lithium calcium ruthenium oxide (LiCa3RuO6) (R-3c), (11-20) facet; the study of adsorption in HSE06 (starting from r2SCAN's structures); hybrid-DFT (HSE06) adsorption energy for *H -1.20 eV
silver aluminum vanadium oxide (Ag3Al2V3O12) (Ia-3d); r2SCAN meta-GGA; E_f -2.20 eV/atom
Hf4SbN4Te (P2/m); r2SCAN meta-GGA; modulus of rigidity 75 GPa; Young's modulus of elasticity 192 GPa
zinc beryllium sulfide (Zn4BeS5) (I-4m2); r2SCAN, without spin-orbit coupling, over all directions; electron effective mass m* 0.25 m0
Ba2Sc2B4O11 (P21/c); r2SCAN meta-GGA; E_f -3.13 eV/atom
aluminum niobium oxide (AlNbO3) (P-6m2), (0001) facet; r2SCAN meta-GGA; surface energy per unit area 1.87 J/m²
bismuth copper fluoride (BiCuF8) (P-1); HSE06+D3; mean atomic volume 13.9 A^3/atom
lithium cadmium nitride (Li5Cd2N3) (R-3m); HSE06 hybrid DFT; calculated electronic band gap 0.64 eV
Lu7ScHf6N14 (R-3); DFT (PBEsol); E_f -1.98 eV/atom
NaZr3Nb6N6S6 (P-31m); r2SCAN meta-GGA; bulk modulus B 79 GPa
As4TeSe5 (Cm); G0W0 from r2SCAN (with r2SCAN's spin-orbit coupling added); calculated G0W0+SOC direct band gap 1.06 eV; calculated offset of the smallest direct gap above the band gap in G0W0 with SOC 0.11 eV
ErAgSn intermetallic (P63mc); r2SCAN meta-GGA; E_f -0.64 eV/atom
Ti3MnGeO10 (C2/m); r2SCAN+U; maximum local magnetic moment 2.60 Bohr magnetons; saturation magnetisation μ_0M_s 0.00 T; energetic preference for ferromagnetism over the lowest-lying alternative ordering -14 meV per magnetic atom
Mg31GeTe24S8 (Cmm2); HSEsol; total magnetic moment per atom 0.00 μB per atom
AgCs2H2I2F3 (C2); r2SCAN+rVV10; volumetric mass density 4.54 g/cm³; E_compound − E_competing phases 18 meV per atom; cohesion energy 3.24 eV/atom
scandium nickel arsenide (Sc2NiAs) (Amm2), (111) facet, no spin; r2SCAN meta-GGA; surface energy per unit area 1.20 J/m²